Computed values

Crystal; Space group; experiment; Method; Remark; Formation energy [eV/atom]
Co₅Al₆; Immm, #71; -; rev-vdW-DF2; doubtful: it includes the strain energy of another functional's geometry; -0.57
Cs₂Cu₂ZrTe₄; C2, #5; -; r2SCAN meta-GGA; -; -0.80
YTaGe; I4/mmm, #139; -; MS2; doubtful: it includes the strain energy of another functional's geometry; -0.63
Ca₂Ir₃Si; R3̄m, #166; -; WC; doubtful: it includes the strain energy of another functional's geometry; -0.61
LaCuSn2; Cmcm; -; MS-PBEl; doubtful: it includes the strain energy of another functional's geometry; -0.63
WC₂; R3̄m, #166; -; DFT-LDA; -; 0.94
Li2SiO3; Cmc21; formation enthalpy -1648.1 kJ/mol, or -2.8469 eV/atom (298 K); DFT-LDA; doubtful: it includes the strain energy of another functional's geometry; -2.77
Zr2ScRh3; Immm; -; RPA@r2SCAN; -; -0.84